Simulation summary

## Ta₄N₅ in I4/m, No. 87
GGA-PBEsol results
shear modulus μ: 186 GPa
Young's modulus (Y): 466 GPa